Compound & Symmetry & System & Theory & Result \\
\hline
HfSiO4(110) surface & F-43m, cubic & thickness t = 5.8 Å & MACE-MPA-0+D3(BJ) (machine-learned potential) & specific surface energy 0.5 J/m^2 \\
MgZn3Cd2O6 & Cm, monoclinic & - & SevenNet-0 (machine-learned potential) & polycrystalline transverse sound velocity 2.413 km/s; θD from elastic constants 338.2 K \\